First-principles data

When the reaction LaCl3(CO)2* + 3 H* (on O) → La vacancy holding 3 H + LaCl3(CO)2(g) at a top La atom (originally bonded to 6 O) on clean hexagonal La2O3(0001) surface (lateral cell area of 1.20 nm²) is calculated with rev-vdW-DF2//r2SCAN+rVV10 (remark: not checked against measurements; a state may be metastable; the last uptake includes an O atom's return to its site), the desorption energy of the etching product is 3.90 eV.